First-principles data

Q: What does DFT (PBEsol) give for rhombohedral Ba₈AuAg₃ [R3̄m, #166]?
A: The average DOS within approximately ±0.4 eV of the Fermi level is 1.034 states/eV per atom.